Compound & Space group & Case & measured & Method & Remark & Electron work function [eV] \\
\hline
AuCuSn2 & P-3m1 & (10-10) surface, 3.7 Å film & - & GGA-PBEsol & - & 4.40 \\
TiMoN & I-4m2 & (100)-oriented surface, film thickness 8.4 Å & - & optB88-vdW & - & 3.83 \\
TiGe2 & - & (010) film, about 11 Å thick, with Si for the outermost Ge & - & LDA & - & 4.80 \\
Ti2CN & R-3m & (10-10) surface, 3.5 Å film & - & r²SCAN & - & 3.14 \\
ordered Ba$_{0.5}$Sr$_{0.5}$Si$_2$ & C222$_1$ & (110)-oriented surface, film thickness 20.0 Å & - & RPBE & - & 3.18 \\
CrB-type CaSi & - & (001)-oriented surface, film thickness 5.8 Å & - & PBE+D3(BJ) & - & 3.41 \\
CoNiGeSi & P2$_1$/m & (001)-oriented surface, film thickness 17.8 Å & - & optB88-vdW & - & 4.46 \\
CrB & - & (001)-oriented film, ca. 9 Å thick, outermost chromium exchanged for niobium & - & GGA-PBEsol & - & 3.82 \\
trigonal Te & - & (0001)-oriented surface, film thickness 8.0 Å & Te (P3121): work function = 4.7 eV (polycrystal, preferred literature value) & GGA-PBEsol & - & 4.73 \\
PtPdGeSi & Pmn2$_1$ & (100)-oriented surface, film thickness 7.2 Å & - & GGA-PBE & - & 4.64 \\
Pt3Hg & Pm-3m & (111) surface, 6.9 Å film & - & optB88-vdW & - & 5.42 \\
ordered PtGe$_{0.5}$Si$_{0.5}$ & Pmc2$_1$ & (010)-oriented surface, film thickness 6.0 Å & - & GGA-PBEsol & - & 4.85 \\
ordered Sc$_{0.25}$In$_{0.25}$Al$_{0.5}$N & R-3m & (11-20)-oriented surface, film thickness 4.6 Å & - & rev-vdW-DF2 & - & 4.75 \\
GaS & - & neutral vacancy on the Ga sublattice in a sheet, calculated in a cell of 36 atoms & - & GGA-PBE & doubtful & 5.75 \\
cubic NbC & - & (001)-oriented surface, film thickness 9.0 Å & NbC (Fm-3m): work function = 4.02 eV (298 K) & GGA-PBE & - & 3.57 \\
ordered Hf$_{0.5}$Zr$_{0.5}$N & C2/m & (010)-oriented surface, film thickness 6.4 Å & - & r²SCAN & - & 3.95 \\
Pd5PtGe3 & Amm2 & (010) surface, 5.8 Å film & - & GGA-PBEsol & - & 4.71 \\
CoFe & - & (11-20)-oriented film, ca. 9 Å thick, outermost iron exchanged for manganese & - & r2SCAN+rVV10 & doubtful: the cells may differ in a second way, such as a distortion that only some of them made, so their differences needn't come from the stated change & 3.90 \\
ZnSnSb$_2$ & I-42d & (110)-oriented surface, film thickness 6.7 Å & - & optB88-vdW & - & 4.69 \\
Zr3HfSe8 & - & Br substituting for Se (site 2 of 6) in a sheet, 1 in 24 & - & GGA-PBEsol & doubtful & 5.05 \\
In2SbCl & P-6m2 & sheet, 2 layers & - & rev-vdW-DF2 & - & 4.77 \\
ZnPt & P2$_1$3 & (001)-oriented surface, film thickness 4.9 Å & - & GGA-PBEsol & - & 4.96 \\
ScInN2 & C2/m & (010) surface, 4.9 Å film & - & LDA & - & 4.44 \\
CoNiSi$_4$ & R-3m & (11-20)-oriented surface, film thickness 5.7 Å & - & GGA-PBEsol & - & 4.94 \\
AlB2-type VB$_2$ & - & (11-20)-oriented surface, film thickness 6.0 Å & VB2 (P6/mmm): work function = 4.03 eV (298 K) & GGA-PBE & - & 5.31 \\
TiC & P6$_3$/mmc & (0001)-oriented surface, film thickness 17.2 Å & TiC (Fm-3m): work function = 3.35 eV (apparent (Richardson) work function, thermionic emission) & GGA-PBE & - & 4.14 \\
Sn3Ge3H2 & - & sheet, with Br for the outermost H & - & LDA & - & 5.69 \\
TiSi$_2$ & - & (001)-oriented film, ~9 Å thick & - & LDA & - & 3.95 \\
Fe$_3$CoPdNi & Amm2 & (010)-oriented surface, film thickness 3.6 Å & - & LDA & - & 5.01 \\
HfNb3N4 & Imm2 & (100) surface, 7.5 Å film & - & r²SCAN & - & 4.01 \\
Bi3SbSe3Te3 & - & Br substituting for Se (next to 3 Bi) in a sheet, 1 in 6 & - & LDA & doubtful & 4.63 \\
InBi & P4/nmm & (001)-oriented surface, film thickness 14.7 Å & - & GGA-PBE & - & 4.29 \\